Computed values

Ba4ZnIn (space group P4/mmm) | MS0 (remark: doubtful) | mean density of states in a window of roughly ±0.2 eV centred on EF: 0.725 states/eV per atom
Sn3Se4Te2 (space group P3m1), under 3 GPa pressure | MS-PBEl | mean density of states in a window of roughly ±0.2 eV centred on EF: 0.208 states/eV per atom
AuPbBi (space group F-43m) | r²SCAN | mean density of states in a window of roughly ±0.2 eV centred on EF: 0.368 states/eV per atom | mean Fermi velocity ⟨vF⟩: 8.089 10⁵ m/s
D022 TaAl3, shear strain of +1.5% between the [100] and [001] directions | HSE | mean density of states in a window of roughly ±0.2 eV centred on EF: 0.107 states/eV per atom | energy difference ΔE with respect to the unstrained lattice: 1.269 meV atom⁻¹ | shearing stress (τ): 1.730 GPa
SnRuGe (space group F-43m) | revTPSS | mean density of states in a window of roughly ±0.2 eV centred on EF: 0.776 states/eV per atom | mean Fermi velocity ⟨vF⟩: 4.883 10⁵ m/s
Ag2CuSbTe4 (space group I-42m) | mTASK | mean density of states in a window of roughly ±0.2 eV centred on EF: 0.255 states/eV per atom
LaBr2 (space group R3m), +2.4% (0001) biaxial strain | vdW-DF3-opt1 (remark: doubtful: the average over energy may be far from the value at the Fermi level itself, and can even change the other way) | mean density of states in a window of roughly ±0.2 eV centred on EF: 1.512 states/eV per atom
Co3Ga2Ge (space group Cmmm) | HSE | mean density of states in a window of roughly ±0.2 eV centred on EF: 0.278 states/eV per atom | electron spin polarization in an energy window around EF: -4.56 % | highest spin magnetic moment among all atomic sites: 1.032 Bohr magnetons